- InGaZnO4 in P2/m, no. 10, missing Ga atom paired with Mg incorporated on the Zn sublattice, Ga/Zn row ordering, q = -3: r2SCAN Bader charge of Zn (one atom 2.8 Å from the defect's centre) 1.32 e, Bader charge of O (one atom 2.9 Å from the defect's centre, the lower in value of 2 sorts there) -1.37 e, Bader charge of O (one atom 2.9 Å from the defect's centre, the higher in value of 2 sorts there) -1.27 e, Bader charge of O (one atom 3.4 Å from the defect's centre, the lower in value of 2 sorts there) -1.32 e, Bader charge of O (one atom 3.4 Å from the defect's centre, the higher in value of 2 sorts there) -1.23 e, Bader charge of Zn (mean over 2 atoms 3.6 Å from the defect's centre) 1.31 e